Calculated properties

r2SCAN run on BaAuInAl2 (I4mm, tetragonal) finished: mean atoms-in-molecules (AIM) charge on Ba = 1.24 e, mean atoms-in-molecules (AIM) charge on Au = -2.36 e, mean atoms-in-molecules (AIM) charge on In = -0.88 e, mean atoms-in-molecules (AIM) charge on Al = 1.00 e